{"formula": "Ti-V-Ga compound Ti2V3Ga3", "sg": "I4/m", "xc": "r²SCAN", "formation energy [eV/atom]": -0.38}
{"formula": "NaSn2Cl5 (sodium tin chloride)", "sg": "I4/mcm", "xc": "r2SCAN+rVV10", "formation energy [eV/atom]": -1.41}
{"formula": "LaIrI (lanthanum iridium iodide)", "sg": "P-3m1", "xc": "GGA-PBE", "formation energy [eV/atom]": -1.15}
{"formula": "CuGaSSe", "sg": "I212121", "xc": "r²SCAN", "formation energy [eV/atom]": -0.64}